oxygen on Ni(111), after 30 L of O2 at 200 K was studied in kinetic Monte Carlo on the mean of r²SCAN and BEEF-vdW (remark: a bulk oxide is more stable), where its oxygen surface coverage equals 0.47 ML.

Within r²SCAN (our DFT code, on VASP's structure, k points: 4), the Si0.5Ge0.5/amorphous Ti0.33(Si,Ge)0.67 interface (sample 4) with Se in place of Si at site 2 of layer 3 (neighboring atoms: 1 Ge and 3 Si) is found to have an E_seg relative to the bulk of -1.00 eV and a ΔΦBn of -0.160 eV.

Within HSE, K hopping along Si³⁺-O-Si⁴⁺ at a Si(111)/SiO2 interface, model A (across 8: Si-O-Si 133°) at -2.4% strain is found to have an E_form vs. the atom in crystalline Si of -4.06 eV and a diffusion barrier of 0.0900 eV.

Within the mean of r²SCAN and BEEF-vdW, O on Hf(0001) is found to have an adsorption energy E_ads of O at 1/4 monolayer of -6.23 eV, a differential adsorption energy of oxygen on going from 1/4 to 1/2 monolayer of -6.05 eV, an adsorption energy of oxygen on increasing the coverage from 1/2 to 1 ML of -5.31 eV, a ΔWF at 1/4 ML coverage of -0.29 eV, a frequency of the oxygen vibration normal to the surface at 1/4 ML coverage of 447 cm⁻¹ and a surface–subsurface layer swap energy with adsorbed O of 0.00 eV/atom.

Within PET-MAD (a learned potential), oxygen on a monolayer of Tc on Pt(111) at +4% strain is found to have an adsorption energy E_ads of O at 1/4 monolayer of -5.20 eV, a differential adsorption energy of oxygen on going from 1/4 to 1/2 monolayer of -4.53 eV, an adsorption energy of oxygen on increasing the coverage from 1/2 to 1 ML of -3.39 eV and a frequency of the oxygen vibration normal to the surface at 1/4 ML coverage of 402 cm⁻¹.

substitutional Sb on Si site 1 of plane 1, with 4 Si nearest neighbors, in sample 20 of an amorphous Ti0.50Si0.50 contact to Si was studied in HSE06 + spin-orbit coupling, where its E_seg relative to the bulk equals -0.73 eV and its ΔΦBn equals -0.230 eV.

Within LDA (CP2K, on a learned potential's structure, mesh ang: 28, transmission mesh ang: 130), a GB in Ru with boundary plane (10-11) is found to have a resistance-area product of 0.267 fΩ m².

Within RPA (VASP, free layers: 2, k points: 16, layers: 4), O adsorbed on monolayer Pt on Cu/Pd(111) is found to have an adsorption energy E_ads of O at 1/4 monolayer of -0.78 eV and a differential adsorption energy of oxygen on going from 1/4 to 1/2 monolayer of -0.11 eV.

Within r²SCAN (VASP, relaxed, arrangements: 3), the silicon atom jump along Si(0)-Si(II)-O at the interface between Si(110) and SiO2 (model D, entry 25, with Si-Si distance 2.35 Å and Si-O-Si angle 134°) under an applied strain of -0.1% is found to have an E_form vs. the atom in crystalline Si of 2.46 eV.

the H3Si-OCH3 molecule was studied in CCSD(T) at the basis limit, where its dissociation energy of the Si–O bond equals 4.814 eV, its E_rxn with atomic fluorine equals -1.716 eV and its energy of reaction with the CF radical equals -3.356 eV.

B for Si in the film (site 11, with 7 Ti and 2 Si as neighbours) at a contact of amorphous Ti0.50Si0.50 on Si, sample 7 was studied in HSE06 + spin-orbit coupling, where its E_seg relative to the bulk equals -0.6 eV and its ΔΦBn equals -0.003 eV.

the As dopant occupying Si site 23 in the amorphous Ti0.50Si0.50 contact film on Si (wide sample 7, neighboring atoms: 7 Ti and 2 Si) was studied in r²SCAN (VASP, relaxed, k points: 3), where its E_seg relative to the bulk equals -0.26 eV, its ΔΦBn equals 0.002 eV and its excess volume introduced by the dopant equals 3.22 Å³.

Within the mean of r²SCAN and BEEF-vdW, O on Ni/Co/Ni(111) (ε = -4.5%) is found to have an adsorption energy E_ads of O at 1/4 monolayer of -1.91 eV, a differential adsorption energy of oxygen on going from 1/4 to 1/2 monolayer of -0.68 eV and a surface–subsurface layer swap energy with adsorbed O of -0.10 eV/atom.

Within r²SCAN (VASP, on a learned potential's structure, repeats: 2x2x1, spin orbit: False), Ga moving along the O-Si⁴⁺-O linkage at the boundary of SiO2 with (110)-oriented silicon (structure E, system charge +1, around site 18, 146° and 124° Si-O-Si bridges) is found to have a formation energy referenced to the atom in crystalline Si and the host in the same charge state of 3.00 eV.

Within HSE06 + spin-orbit coupling, sample 3 of the Si/amorphous Ni0.50Si0.50 junction with Si replaced by P at site 1 of the film (neighbour shell of 1 Ni and 3 Si) is found to have an E_seg relative to the bulk of -1.07 eV and a ΔΦBn of -0.114 eV.

a Ru (10-13) grain boundary with O at interstitial site 1, substitutional C at the loose site and substitutional S at the tight site was studied in r²SCAN (our DFT code, on a learned potential's structure), where its resistance-area product equals 1.274 fΩ m².